DFT results

When Co3NiAl4 (Im-3m) is calculated with GGA-PBE (remark: doubtful: it includes the strain energy of another functional's geometry), the energy relative to the composition-weighted average of NiAl and CoAl in their Pm-3m forms is 12.85 meV/atom.